Simulation summary

When Co3 In1 S2 Sn1 (R-3m, no. 166) is calculated with PBE, the atomic volume is 15.8 Å^3/atom.
We ran PBE on Li3 Nb1 Se4 (P-43m, no. 215) and found that its atomic volume is 31.3 Å^3/atom.
When Na4 O3 Rb2 (P-3m1, no. 164) is calculated with r2SCAN+rVV10, the atomic volume is 18.1 Å^3/atom.
We ran r2SCAN+rVV10 on Cl1 F3 Ti1 (C2/m, no. 12) and found that its atomic volume is 16.8 Å^3/atom.